First-principles data

compound	system	method	remark	oxygen-17 quadrupolar coupling C_Q [MHz]
amorphous InGaZnO4	O atom (bonded to 2 In and 2 Zn; 3.42 Å from the defect) at interstitial H (charge -1; as H on metal; nearest metals Ga at 1.6 Å, Ga at 2.1 Å, Zn at 3.3 Å, In at 3.3 Å and Ga at 3.3 Å)	HSE06 on r2SCAN geometries	such values missed their lab check; a learned potential made the glass; usually not the lowest form at this charge	-3.65